Q: What does r2SCAN meta-GGA give for intermetallic La2MgCoSn in P4/mmm (remark: metallic, and in good metals electrons carry most of the heat)?
A: The bulk modulus divided by modulus of rigidity is 1.78, the longitudinal wave speed cL is 4.04 km/s, the speed of sound (transverse waves) is 2.29 km/s, the mean sound velocity vm is 2.55 km/s, the TD is 254 K and the κ_min is 0.54 W/(m·K).